Calculated properties

initially bare Mo(100), then modified (added F: 7.6 per nm²), recoil ejection of MoF from the surface, kick along the outward normal to the group MoF as a whole with ligands that it shared with its neighbours, which has 9 Mo-Mo, 1 Mo-F and 1 F-Mo bonds to the surface and whose Mo lies 1.52 Å below the highest atom, 0.79 nm² cell at 0 K, one trajectory after a recoil of 8.575 eV by r2SCAN molecular dynamics -> kinetic energy of the MoF along the normal (at 15.12 fs) 6.57 eV, kinetic energy of the MoF along the normal (at 32.21 fs) 4.32 eV, kinetic energy of the MoF along the normal (at 51.55 fs) 3.26 eV, kinetic energy of the MoF along the normal (at 74.42 fs) 2.46 eV, kinetic energy of the MoF along the normal (at 100.57 fs) 1.85 eV, kinetic energy of the MoF along the normal (at 129.99 fs) 1.42 eV